Calculated properties

compound, symmetry, method, remark, E_form [eV atom⁻¹]
Pd3Ag3Sn2, Pmm2, LDA, doubtful: it includes the strain energy of another functional's geometry, -0.21
ordered Cd0.75Hg0.25S0.25Te0.75, Imm2, MACE-MPA-0 (machine-learned potential), -, -0.42